Computed values

Bi1 Cr1 O6 Sr2 (C2/m, no. 12) was studied in r²SCAN+U, where its rate of change of the band gap with pressure equals 9.3 meV/GPa, its calculated dE_g/d ln V equals -1.39 eV, its calculated rate of change of the minimum vertical gap with the natural logarithm of volume equals -1.90 eV, its fractional change in magnetic moment per fractional change in volume equals 0.13 and its B equals 149 GPa.
C10H14MgN4O8 (P-1, no. 2) was studied in r²SCAN+rVV10, where its rate of change of the band gap with pressure equals -53.6 meV/GPa, its calculated dE_g/d ln V equals 0.92 eV, its calculated rate of change of the minimum vertical gap with the natural logarithm of volume equals 0.65 eV and its B equals 17.2 GPa.